Computed values

Calculations on C11H13NO3S [P-1, No. 2] with r2SCAN+rVV10 yield a N-site V_zz of -9.18 ×10²¹ V/m², a η_Q(N) of 0.19, a size of the N NMR quadrupolar coupling C_Q of 4.54 MHz, a highest N NQR frequency of 3.62 MHz, a S-site V_zz of 5.81 ×10²¹ V/m² and a η_Q(S) of 0.12.

With DFT-r2SCAN, we obtain for RuRh2Pt [P4/mmm, No. 123] (remark: metallic, and in good metals electrons carry most of the heat) an electronic heat conductivity λ_e at room temperature by the Wiedemann–Franz–Lorenz law of 87 W m⁻¹ K⁻¹, a ratio of bulk to shear moduli (K/G) of 1.84, a longitudinal wave velocity of 5.83 km/s, a v_t of 3.27 km/s, a v_m of 3.64 km/s, a characteristic Debye temperature Θ of 450 K and a minimal lattice thermal conductivity (k_min) of 1.2 W m⁻¹ K⁻¹.

With DFT-r2SCAN, we obtain for BaAg5Sn2 [Immm, No. 71] an interband contribution to ε_2 at 3 eV of 7.2 and an interband contribution to ε_2 at 5 eV of 6.0.

With DFT-r2SCAN, we obtain for Mg2Pd8Bi [C2/m, No. 12] a volume per atom of 16 Å³ per atom.

With DFT-r2SCAN, we obtain for AgGaSeS [Cc, No. 9] a single-crystal elastic constant C46 of -2.2 GPa.

Calculations on Ca3Cu2O4F2 [I4/mmm, No. 139] with DFT-r2SCAN yield a m_h* (ab plane) of 0.33 mₑ.

With r2SCAN+U, we obtain for KSrTiF6 [Imma, No. 74] a distance to the convex hull of 68 meV atom⁻¹ and a mass density of 3.23 g/cm³.

With DFT-r2SCAN, we obtain for Sc3ZrPt12 [P4/mmm, No. 123] a N_3d(E_F) of Sc in states/(eV·Sc atom) of 0.14, a N_4d(E_F) of Zr in states/(eV·Zr atom) of 0.14 and a N_5d(E_F) of Pt in states/(eV·Pt atom) of 0.65.

With DFT-r2SCAN, we obtain for CaTaRh2 [P4/mmm, No. 123] a calculated fundamental gap including spin–orbit effects of 0.00 eV.

With DFT-r2SCAN, we obtain for Na2SrGeS4 [R3c, No. 161] a size of the Ge NMR quadrupolar coupling C_Q of 8.84 MHz and a highest Ge NQR frequency of 1.46 MHz.

Calculations on Ba3SrPt2O9 [P-3m1, No. 164] with DFT-r2SCAN yield an absolute local spin moment on Pt including SOC of 0.00 μ_B, an absolute local spin moment on O including SOC of 0.00 μ_B and a total spin magnetic moment with spin-orbit coupling of 0.00 μB per formula unit.

Calculations on thallium pentaphosphide [Pmc21, No. 26] with DFT-r2SCAN yield an E(VB) − E(VB−1) of 0.00 eV.

Calculations on Mn6O5F7 [P1, No. 1] with r2SCAN+U yield a volume per atom of 12 Å³ per atom.

With DFT-r2SCAN, we obtain for Ti3Ta2Rh [Cmmm] a magnetization M of 0.0 μB per atom.

Calculations on SrPt2ZnIn [I-4m2] with DFT-r2SCAN yield a Fermi-level density of states g(E_F) in the presence of SOC of 0.40 per eV per atom.

With r2SCAN+U+rVV10, we obtain for Mn2AtCl3 [P-3m1, No. 164] a volume per atom of 27 Å³ per atom.

Calculations on TaCoZn [Cmcm, No. 63] with DFT-r2SCAN yield a N_5d(E_F) of Ta in states/(eV·Ta atom) of 0.72, a N_3d(E_F) of Co in states/(eV·Co atom) of 0.63 and a N_3d(E_F) of Zn in states/(eV·Zn atom) of 0.015.

With r2SCAN+U, we obtain for RbNa2MoO4 [I-42m, No. 121] an O-site V_zz of -3.70 ×10²¹ V/m², a η_Q(O) of 0.57, a size of the O NMR quadrupolar coupling C_Q of 2.29 MHz and a highest O NQR frequency of 0.650 MHz.

With r2SCAN+U, we obtain for Pu2F5 [C2/c, No. 15] a per-atom electron population of the occupied Pu(6d) states of 0.8, an occupied Pu 6d band centre relative to the VBM of -7.94 eV, a per-atom electron population of the occupied Pu(5f) states of 5.5, an occupied Pu 5f band centre relative to the VBM of -1.15 eV, a per-atom electron population of the occupied F(2p) states of 5.5 and an occupied F 2p band centre relative to the VBM of -7.40 eV.

With r2SCAN+U, we obtain for MgInMoF6 [P-31c, No. 163] a m_e* of 0.99 mₑ.

Calculations on 211 MAX phase chromium aluminium carbide with DFT-r2SCAN yield a bulk modulus of 167 GPa. Experiment gives it a bulk modulus of 138 GPa (sound velocities).

Calculations on Fe4O5F3 [Pc, No. 7] with r2SCAN+U yield an electron density-of-states effective mass of 12 mₑ, a conduction band effective density of states N_c at room temperature of 1e+21 cm^-3, a spacing of the two lowest conduction bands in the spin channel of the CBM of 0.00 eV, a m_h of 7.8 mₑ, a density of states effective mass of holes of 10 mₑ and an effective density of states in the valence band at room temperature of 8.4e+20 cm^-3.

With r2SCAN+rVV10, we obtain for CaBr2·2H2O [C2/m, No. 12] an effective mass of holes at 13° to the a-axis of 0.55 mₑ and a hole effective mass at 13 degrees from the direction perpendicular to the ab plane of 2.8 mₑ.

With r2SCAN+U, we obtain for Ba3Ho2Cu2PtO10 [C2/m, No. 12] a d_NN(Cu–O) of 1.94 Å, a d_NN(Pt–O) of 2.01 Å, a d_NN(Ho–O) of 2.23 Å and a d_NN(Ba–O) of 2.50 Å.